First-principles data

compound  symmetry  case  functional  remark  result
Pt5Yb  P6/mmm  -  r2SCAN  -  lattice constant a 5.317 Å; lattice constant c 4.391 Å; density 17.74 g/cm³; mean distance to the nearest neighbour 2.734 Å; mean distance from Pt to its 6 nearest neighbours 2.671 Å
Ba4I4Po  C2/m  (110) face, 9.2-Å-thick slab  rev-vdW-DF2  doubtful: it includes the strain energy of another functional's geometry  surface energy 0.5 J/m²